CaMg₂Zn₃ (space group P6₃/mmc) was studied in DFT (r2SCAN), where its electric field gradient Vzz at Ca equals -0.90 ×10²¹ V/m², its calcium electric field gradient (EFG) asymmetry parameter equals 0.00, its unsigned quadrupole coupling constant (QCC) of Ca equals 0.891 MHz, its highest NQR transition frequency for Ca equals 0.191 MHz, its electric field gradient Vzz at Mg equals 0.68 ×10²¹ V/m² and its magnesium electric field gradient (EFG) asymmetry parameter equals 0.00.
Zr₂Co₃Sn (space group P6₃/mmc) was studied in DFT (r2SCAN), where its electric field gradient Vzz at Zr equals -0.18 ×10²¹ V/m², its zirconium electric field gradient (EFG) asymmetry parameter equals 0.00, its unsigned quadrupole coupling constant (QCC) of Zr equals 0.749 MHz, its highest NQR transition frequency for Zr equals 0.225 MHz, its electric field gradient Vzz at Co equals -3.03 ×10²¹ V/m² and its cobalt electric field gradient (EFG) asymmetry parameter equals 0.06.
Within DFT (r2SCAN), Y₇Rh₂S₂ (space group Imm2) is found to have an electric field gradient Vzz at Rh of -11.1 ×10²¹ V/m² and a rhodium electric field gradient (EFG) asymmetry parameter of 0.87.
Within DFT (r2SCAN), Na₂LaNpS₄ (space group P2/m) is found to have an electric field gradient Vzz at La of 5.07 ×10²¹ V/m², a lanthanum electric field gradient (EFG) asymmetry parameter of 0.20, an unsigned quadrupole coupling constant (QCC) of La of 25.2 MHz and a highest NQR transition frequency for La of 5.39 MHz.
MgPd₆Ag₅ (space group Cmmm) was studied in DFT (r2SCAN), where its electric field gradient Vzz at Mg equals -0.39 ×10²¹ V/m², its magnesium electric field gradient (EFG) asymmetry parameter equals 0.49, its unsigned quadrupole coupling constant (QCC) of Mg equals 1.88 MHz and its highest NQR transition frequency for Mg equals 0.542 MHz.
Within r2SCAN+rVV10, LaTeS (space group P4/nmm) is found to have an electric field gradient Vzz at S of -3.84 ×10²¹ V/m², a sulfur electric field gradient (EFG) asymmetry parameter of 0.00, an unsigned quadrupole coupling constant (QCC) of S of 6.45 MHz and a highest NQR transition frequency for S of 3.22 MHz.
Within DFT (r2SCAN), Sc₂Al (space group P6₃/mmc) is found to have an electric field gradient Vzz at Al of 0.80 ×10²¹ V/m², an aluminum electric field gradient (EFG) asymmetry parameter of 0.00, an unsigned quadrupole coupling constant (QCC) of Al of 2.84 MHz and a highest NQR transition frequency for Al of 0.851 MHz.
Within r2SCAN+rVV10, YAg₅Te₄ (space group Immm) is found to have an electric field gradient Vzz at Y of -1.60 ×10²¹ V/m² and an yttrium electric field gradient (EFG) asymmetry parameter of 0.93.
Within DFT (r2SCAN), V₆FeSn (space group Pm-3) is found to have an electric field gradient Vzz at V of -3.60 ×10²¹ V/m², a vanadium electric field gradient (EFG) asymmetry parameter of 0.65, an unsigned quadrupole coupling constant (QCC) of V of 4.53 MHz, a highest NQR transition frequency for V of 0.928 MHz, an electric field gradient Vzz at Fe of -0.96 ×10²¹ V/m² and an iron electric field gradient (EFG) asymmetry parameter of 0.88.
Ni₂ZnGa₂ (space group P4/mbm) was studied in DFT (r2SCAN), where its electric field gradient Vzz at Ni equals 0.92 ×10²¹ V/m², its nickel electric field gradient (EFG) asymmetry parameter equals 0.25, its unsigned quadrupole coupling constant (QCC) of Ni equals 3.61 MHz, its highest NQR transition frequency for Ni equals 1.82 MHz, its electric field gradient Vzz at Zn equals 8.44 ×10²¹ V/m² and its zinc electric field gradient (EFG) asymmetry parameter equals 0.00.
CsTl₂AgTe₂ (space group Pmc2₁) was studied in r2SCAN+rVV10, where its electric field gradient Vzz at Cs equals -8.39 ×10²¹ V/m², its cesium electric field gradient (EFG) asymmetry parameter equals 0.59, its unsigned quadrupole coupling constant (QCC) of Cs equals 0.696 MHz, its highest NQR transition frequency for Cs equals 0.144 MHz, its electric field gradient Vzz at Ag equals 13.6 ×10²¹ V/m² and its silver electric field gradient (EFG) asymmetry parameter equals 0.03.
Sr₅Ge₂Bi₂ (space group Cmce) was studied in r2SCAN+rVV10, where its electric field gradient Vzz at Ge equals 0.73 ×10²¹ V/m², its germanium electric field gradient (EFG) asymmetry parameter equals 0.32, its unsigned quadrupole coupling constant (QCC) of Ge equals 3.46 MHz, its highest NQR transition frequency for Ge equals 0.571 MHz, its electric field gradient Vzz at Bi equals -9.29 ×10²¹ V/m² and its bismuth electric field gradient (EFG) asymmetry parameter equals 0.55.
Within DFT (r2SCAN), FeB-type YPt is found to have an electric field gradient Vzz at Y of 3.70 ×10²¹ V/m² and an yttrium electric field gradient (EFG) asymmetry parameter of 0.97.
K₄InBr₄Cl (space group I4/m) was studied in r2SCAN+rVV10, where its electric field gradient Vzz at K equals 0.126 ×10²¹ V/m², its potassium electric field gradient (EFG) asymmetry parameter equals 0.12, its unsigned quadrupole coupling constant (QCC) of K equals 0.184 MHz, its highest NQR transition frequency for K equals 0.092 MHz, its electric field gradient Vzz at In equals 1.94 ×10²¹ V/m² and its indium electric field gradient (EFG) asymmetry parameter equals 0.00.
Sc3ZnN (space group Pm-3m) was studied in DFT (r2SCAN), where its electric field gradient Vzz at Sc equals -6.81 ×10²¹ V/m², its scandium electric field gradient (EFG) asymmetry parameter equals 0.00, its unsigned quadrupole coupling constant (QCC) of Sc equals 36.2 MHz, its highest NQR transition frequency for Sc equals 7.76 MHz, its electric field gradient Vzz at Zn equals 0.00 ×10²¹ V/m² and its electric field gradient Vzz at N equals 0.00 ×10²¹ V/m².
Ni₅As (space group C2/m) was studied in DFT (r2SCAN), where its electric field gradient Vzz at As equals -2.69 ×10²¹ V/m², its arsenic electric field gradient (EFG) asymmetry parameter equals 0.62, its unsigned quadrupole coupling constant (QCC) of As equals 20.2 MHz and its highest NQR transition frequency for As equals 10.7 MHz.
KCeVO₅ (space group C2/c) was studied in DFT (r2SCAN), where its electric field gradient Vzz at K equals 2.52 ×10²¹ V/m², its potassium electric field gradient (EFG) asymmetry parameter equals 0.94, its unsigned quadrupole coupling constant (QCC) of K equals 3.68 MHz, its highest NQR transition frequency for K equals 2.09 MHz, its electric field gradient Vzz at Ce equals -17.7 ×10²¹ V/m² and its cerium electric field gradient (EFG) asymmetry parameter equals 0.64.
Cs2Be2O3 (space group P21/c) was studied in DFT (r2SCAN), where its electric field gradient Vzz at Cs equals -7.47 ×10²¹ V/m², its cesium electric field gradient (EFG) asymmetry parameter equals 0.47, its unsigned quadrupole coupling constant (QCC) of Cs equals 0.619 MHz, its highest NQR transition frequency for Cs equals 0.130 MHz, its electric field gradient Vzz at Be equals 1.21 ×10²¹ V/m² and its beryllium electric field gradient (EFG) asymmetry parameter equals 0.19.
Within r2SCAN+rVV10, C₁₅H₉NO₆ (space group P2₁/m) is found to have an electric field gradient Vzz at N of -2.29 ×10²¹ V/m², a nitrogen electric field gradient (EFG) asymmetry parameter of 0.55, an unsigned quadrupole coupling constant (QCC) of N of 1.13 MHz and a highest NQR transition frequency for N of 1.01 MHz.
RbLiSrCl4 (space group P21/m) was studied in r2SCAN+rVV10, where its electric field gradient Vzz at Rb equals -2.38 ×10²¹ V/m², its rubidium electric field gradient (EFG) asymmetry parameter equals 0.21, its unsigned quadrupole coupling constant (QCC) of Rb equals 7.68 MHz, its highest NQR transition frequency for Rb equals 3.87 MHz, its electric field gradient Vzz at Li equals -0.041 ×10²¹ V/m² and its lithium electric field gradient (EFG) asymmetry parameter equals 0.04.
Cs₂KPa₂O₇ (space group I4/mmm) was studied in DFT (r2SCAN), where its electric field gradient Vzz at Cs equals 1.76 ×10²¹ V/m², its cesium electric field gradient (EFG) asymmetry parameter equals 0.00, its unsigned quadrupole coupling constant (QCC) of Cs equals 0.146 MHz, its highest NQR transition frequency for Cs equals 0.031 MHz, its electric field gradient Vzz at K equals -0.26 ×10²¹ V/m² and its potassium electric field gradient (EFG) asymmetry parameter equals 0.00.
Within DFT (r2SCAN), Ca₃GaGe₃ (space group Imm2) is found to have an electric field gradient Vzz at Ga of -1.83 ×10²¹ V/m², a gallium electric field gradient (EFG) asymmetry parameter of 0.47, an unsigned quadrupole coupling constant (QCC) of Ga of 7.58 MHz and a highest NQR transition frequency for Ga of 3.93 MHz.
LaRh₂Bi (space group Pnma) was studied in DFT (r2SCAN), where its electric field gradient Vzz at La equals 4.39 ×10²¹ V/m², its lanthanum electric field gradient (EFG) asymmetry parameter equals 0.70, its unsigned quadrupole coupling constant (QCC) of La equals 21.8 MHz, its highest NQR transition frequency for La equals 4.44 MHz, its electric field gradient Vzz at Bi equals 22.3 ×10²¹ V/m² and its bismuth electric field gradient (EFG) asymmetry parameter equals 0.34.
La4PdAl12 (space group Im-3m) was studied in DFT (r2SCAN), where its electric field gradient Vzz at La equals 5.21 ×10²¹ V/m², its lanthanum electric field gradient (EFG) asymmetry parameter equals 0.00, its unsigned quadrupole coupling constant (QCC) of La equals 26.0 MHz, its highest NQR transition frequency for La equals 5.56 MHz and its electric field gradient Vzz at Pd equals 0.00 ×10²¹ V/m².
Within DFT (r2SCAN), ZrTi2ZnC (space group P4/mmm) is found to have an electric field gradient Vzz at C of 0.23 ×10²¹ V/m² and a carbon electric field gradient (EFG) asymmetry parameter of 0.09.
Ti₂VPtC (space group P4/mmm) was studied in DFT (r2SCAN), where its electric field gradient Vzz at Ti equals -10.0 ×10²¹ V/m², its titanium electric field gradient (EFG) asymmetry parameter equals 0.07, its unsigned quadrupole coupling constant (QCC) of Ti equals 59.9 MHz, its highest NQR transition frequency for Ti equals 12.8 MHz, its electric field gradient Vzz at V equals -11.3 ×10²¹ V/m² and its vanadium electric field gradient (EFG) asymmetry parameter equals 0.00.
Ba₂Rh₅Si₄ (space group Fmmm) was studied in DFT (r2SCAN), where its electric field gradient Vzz at Ba equals 16.0 ×10²¹ V/m², its barium electric field gradient (EFG) asymmetry parameter equals 0.81, its unsigned quadrupole coupling constant (QCC) of Ba equals 91.2 MHz, its highest NQR transition frequency for Ba equals 50.4 MHz, its electric field gradient Vzz at Si equals -2.82 ×10²¹ V/m² and its silicon electric field gradient (EFG) asymmetry parameter equals 0.68.
Mg₂Ir₂PdZn₅ (space group P4/mbm) was studied in DFT (r2SCAN), where its electric field gradient Vzz at Mg equals -4.13 ×10²¹ V/m², its magnesium electric field gradient (EFG) asymmetry parameter equals 0.77, its unsigned quadrupole coupling constant (QCC) of Mg equals 19.9 MHz, its highest NQR transition frequency for Mg equals 5.46 MHz, its electric field gradient Vzz at Pd equals 1.55 ×10²¹ V/m² and its palladium electric field gradient (EFG) asymmetry parameter equals 0.00.
Within DFT (r2SCAN), aramayoite (Ag₃BiSb₂S₆) is found to have an electric field gradient Vzz at Bi of -14.0 ×10²¹ V/m², a bismuth electric field gradient (EFG) asymmetry parameter of 0.52, an unsigned quadrupole coupling constant (QCC) of Bi of 143 MHz and a highest NQR transition frequency for Bi of 23.2 MHz.
Within r2SCAN+rVV10, K₃YBi₂Te₆ (space group C2/m) is found to have an electric field gradient Vzz at Y of 0.98 ×10²¹ V/m², an yttrium electric field gradient (EFG) asymmetry parameter of 0.16, an electric field gradient Vzz at Bi of -2.46 ×10²¹ V/m², a bismuth electric field gradient (EFG) asymmetry parameter of 0.02, an unsigned quadrupole coupling constant (QCC) of Bi of 25.1 MHz and a highest NQR transition frequency for Bi of 4.19 MHz.
Mg₄In₇Sn (space group P-1) was studied in DFT (r2SCAN), where its electric field gradient Vzz at Sn equals 9.53 ×10²¹ V/m² and its tin electric field gradient (EFG) asymmetry parameter equals 0.03.
Y₄Cu₂ZnAl (space group R-3m) was studied in DFT (r2SCAN), where its electric field gradient Vzz at Cu equals 0.17 ×10²¹ V/m², its copper electric field gradient (EFG) asymmetry parameter equals 0.00, its unsigned quadrupole coupling constant (QCC) of Cu equals 0.911 MHz, its highest NQR transition frequency for Cu equals 0.456 MHz, its electric field gradient Vzz at Zn equals 1.23 ×10²¹ V/m² and its zinc electric field gradient (EFG) asymmetry parameter equals 0.00.